Crystal; Symmetry; Case; Functional; Remark; Result; experiment
Pb3ZrTi2O9; Pmm2; Cl substituting for O (site 3 of 6), 1 in 18; r2SCAN; doubtful; "net spin moment of the cell 1 μB; largest spin moment on one atom 0.255 μB"; -
SnHf4GeSi2O16; P-4m2; -; HSE06@PBE; -; computed band gap 5.6 eV; -
Fe; Fm-3m; (001)-oriented surface, film thickness 8.5 Å; PBEsol; doubtful; surface energy 3.9 J/m2; Fe (δ, Im-3m): mean surface energy 2.22 J/m² (high temperature, near melting point)
chalcopyrite MgSnAs2; I-42d; (110) surface, 8.7 Å film; revPBE+D3(BJ); doubtful: it includes the strain energy of another functional's geometry; surface energy 0.8 J/m2; -